Computed values

formula & space group & system & functional & result & lab value \\
\hline
KHF$_2$ (potassium hydrogen fluoride) & R$\bar{3}$m & - & SevenNet-l3i5 (machine-learned potential) & ΔH$_f$ -2.32 eV atom⁻¹ & KHF2 (I4/mcm): formation enthalpy -928.4 kJ/mol (298 K) \\
ZnSrSi & P6$_3$/mmc & - & HSE & softest optical mode frequency at q = 0 (negative if unstable) 90.04 cm^-1 & - \\
GaAu$_2$Zr & Fm$\bar{3}$m & with the lattice vectors of ZrCu$_2$Ga & r²SCAN & D(E) averaged from about 0.2 eV below to about 0.2 eV above E$_F$ 0.262 states/eV per atom; ħω_p (directional average) 6.172 eV; orientationally averaged ρλ figure of merit 12.38 10⁻¹⁶ Ω m² & - \\
Cu$_8$VNb & Cmmm & - & GGA-PBEsol & softest optical mode frequency at q = 0 (negative if unstable) 108.6 cm^-1 & - \\